DFT results

## SrGaP (P4/nmm, No. 129)
DFT-LDA results
density of states within about 0.2 eV of the Fermi energy: 0.240 states/eV per atom

## ZrPd$_{3}$Au$_{2}$ (Cmmm, No. 65)
HSE06 hybrid DFT results
ΔH$_{f}$: -0.7 eV atom⁻¹

## LaPt$_{4}$Ag (P$\bar{6}$m2, No. 187)
SG4 results
density of states within about 0.2 eV of the Fermi energy: 0.716 states/eV per atom

## MnCuN (P4/nmm, No. 129), at 12 GPa
LAK results
total magnetic moment per atom: 1.1 μ_B/atom

## SrCaIr$_{2}$Fe$_{2}$Ge$_{4}$ (C222, No. 21)
DFT (PBEsol) results
remark: doubtful: it relaxed to a cell whose proportions differ from the given one's by over 8%
mixing energy relative to CaIrFeGe$_{2}$ and SrIrFeGe$_{2}$ in the I$\bar{4}$m2 structure: 4.399 meV/atom
Poisson's ratio (Voigt–Reuss–Hill average): 0.276
longitudinal acoustic velocity (polycrystalline average): 4.592 km/s
aggregate shear-wave velocity V$_{S}$: 2.554 km/s
Debye temperature from elastic constants: 326.7 K

## Ga2PAs (Pmn21)
r2SCAN meta-GGA results
ΔH$_{f}$: -0.5 eV atom⁻¹

## La2PdSi3 (C2)
r2SCAN meta-GGA results
length of lattice vector a: 6.025 Å
lattice constant b: 14.48 Å
lattice constant c: 4.170 Å
ρ$_{calc}$: 5.924 g/cm3
mean nearest-neighbor separation: 2.663 Å
average distance from Pd to its 3 nearest neighbors: 2.461 Å

## Ni$_{2}$AlGa (P4/mmm, No. 123)
DFT-LDA results
cell volume per atom: 11 A^3/atom